First-principles data

Within r²SCAN+rVV10, Li3CeY2Te6 [C2/m] is found to have a magnetisation of 0.033 T.
PuTiO$_3$Cl [C2/m, #12] was studied in r²SCAN+U, where its magnetisation equals 0.61 T.
Within r2SCAN, Ni6GaGe [P4/mmm] is found to have a magnetisation of 0.17 T and a spin polarisation at Fermi level of -75 %.
Ag$_2$CdGaF$_8$ [P2/m, #10] was studied in r2SCAN, where its magnetisation equals 0.068 T.
CoRh$_2$TiO$_6$ [R3, #146] was studied in r²SCAN+U, where its magnetisation equals 0.33 T.
Co$_2$Zn [I4/mmm, #139] was studied in r2SCAN, where its magnetisation equals 1.10 T and its spin polarisation at Fermi level equals -43 %.
Within r²SCAN+U, KLi2MoF6 [C2] is found to have a magnetisation of 0.24 T.
Within r2SCAN, Na$_3$AlCr$_2$S$_6$ [C2/m, #12] is found to have a magnetisation of 0.33 T.
ScNi$_5$ [P6/mmm, #191] was studied in r2SCAN, where its magnetisation equals 0.30 T and its spin polarisation at Fermi level equals -51 %.
Fe2Ni9Ag [P4/mmm] was studied in r2SCAN, where its magnetisation equals 1.07 T and its spin polarisation at Fermi level equals -55 %.
Within r2SCAN, Mg$_2$Co$_3$ [C2/m, #12] is found to have a magnetisation of 0.82 T and a spin polarisation at Fermi level of -51 %.
Within r²SCAN+U, RbCoAsF$_6$ [P1, #1] is found to have a magnetisation of 0.22 T.